Calculated properties

When cubic AlGaCu [F-43m, no. 216] is calculated with DFT (PBEsol), the logarithmic average phonon frequency ω_log is 18.9 meV and the electron–phonon coupling constant times mean square phonon energy is 170 meV².

When Y3Al2 [P4/mbm] (wavelength: 633, thickness: 10) is calculated with DFT (PBEsol), the minimum principal-axis plasma energy ħω_p,min is 2.13 eV, the 633 nm reflectivity is 46 %, the plasmonic figure of merit −ε′/ε″ at 633 nm is 0.14, the CIELAB lightness is 70, the redness (a*) is 5 and the b* (yellowness/blueness) is -1.